First-principles data

When a magnesium substitutional on indium in GaInZn$_3$O$_6$ (R3m) (in the growth limit that most favours this defect) is calculated with r2SCAN with HSE06 band edges (remark: further charges may be stable), the defect formation energy at mid-gap is 1.28 eV. We ran r2SCAN+rVV10 on Au-197 Moessbauer spectrometry of AuNaTe$_2$ (P2$_1$/c) and found that its Mössbauer quadrupole splitting of gold is 2.72 mm/s, its zz component of the Au electric-field-gradient tensor in its principal axis system is 25.5 ×10²¹ V/m² and its Au-site field-gradient asymmetry parameter is 0.17. When Au-197 Moessbauer spectrometry of Au$_2$Ca (P6$_3$/mmc) is calculated with r²SCAN, the Mössbauer quadrupole splitting of gold is 2.01 mm/s, the zz component of the Au electric-field-gradient tensor in its principal axis system is 18.9 ×10²¹ V/m² and the Au-site field-gradient asymmetry parameter is 0.00. We ran r2SCAN+rVV10 on TcAg$_2$Br$_4$F$_2$ (P$\bar{1}$) and found that its hole effective mass at 15° from the a axis is 1.3 mₑ, its effective mass of holes in a direction inclined at 2° to [111] is 1.7 mₑ and its effective mass of holes in a direction inclined at 2° to [01$\bar{1}$] is 20 mₑ. When Au-197 Moessbauer spectrometry of AuNb$_2$Ti$_5$ (I4/mmm) is calculated with r²SCAN, the Mössbauer quadrupole splitting of gold is 0.02 mm/s. When a germanium-on-zinc antisite defect in stannite-type ZnCu$_2$GeS$_4$ is calculated with HSE06 (remark: further charges may be stable), the (2+/1+) CTL above the VBM is 0.32 eV, the (2+/1+) CTL below the CBM is 1.32 eV, the (1+/0) CTL above the VBM is 0.43 eV and the (1+/0) CTL below the CBM is 1.21 eV. When In$_5$Au$_2$Ca (Immm) is calculated with r²SCAN, the modulus of the gold nuclear quadrupole coupling e²Qq/h is 130 MHz and the highest Au NQR frequency is 67.9 MHz. When CoLa$_3$ (Pnma) is calculated with r²SCAN, the Co-site field-gradient asymmetry parameter is 0.17. When AuRb$_4$HBr$_2$ (P2/m) is calculated with r2SCAN+rVV10, the zz component of the Au electric-field-gradient tensor in its principal axis system is 1.95 ×10²¹ V/m², the Au-site field-gradient asymmetry parameter is 0.63, the modulus of the gold nuclear quadrupole coupling e²Qq/h is 25.8 MHz, the highest Au NQR frequency is 13.7 MHz and the H-site field-gradient asymmetry parameter is 0.10. We ran r²SCAN on ordered Ba$_{0.5}$Ca$_{0.5}$IrN (P$\bar{4}$m2) and found that its visible light transmittance of a 10 nm film is 46 %. When amorphous Fe$_{0.66}$B$_{0.34}$ is calculated with r²SCAN (remark: a learned potential made the glass), the modulus of elasticity is 214.342 GPa. We ran r2SCAN+rVV10 on the 193Ir Mössbauer spectrum of Ba5IrBi2 (Pnma) and found that its Mössbauer quadrupole splitting of iridium is -4.47 mm/s, its zz component of the Ir electric-field-gradient tensor in its principal axis system is -29.0 ×10²¹ V/m² and its Ir-site field-gradient asymmetry parameter is 0.02.